{"formula": "triclinic Sr₄CoIr₃O₁₂", "sg": "P1̄, no. 2", "xc": "r2SCAN+U", "Bader partial charge averaged over Sr sites [e]": 1.64, "Bader partial charge averaged over Co sites [e]": 1.50, "Bader partial charge averaged over Ir sites [e]": 1.91, "Bader partial charge averaged over O sites [e]": -1.15}
{"formula": "tetragonal Ca₂CuAu₃Ge₄", "sg": "P4̄m2, no. 115", "xc": "r2SCAN", "Bader partial charge averaged over Ca sites [e]": 1.46, "Bader partial charge averaged over Cu sites [e]": -0.04, "Bader partial charge averaged over Au sites [e]": -0.97, "Bader partial charge averaged over Ge sites [e]": 0.01}
{"formula": "rhombohedral Cs₆OCl₄", "sg": "R3̄c, no. 167", "xc": "r2SCAN+rVV10", "Bader partial charge averaged over Cs sites [e]": 0.81, "Bader partial charge averaged over O sites [e]": -1.45, "Bader partial charge averaged over Cl sites [e]": -0.86}
{"formula": "rhombohedral Lu₆IrO₁₂", "sg": "R3̄, no. 148", "xc": "r2SCAN", "Bader partial charge averaged over Lu sites [e]": 2.21, "Bader partial charge averaged over Ir sites [e]": 2.30, "Bader partial charge averaged over O sites [e]": -1.30}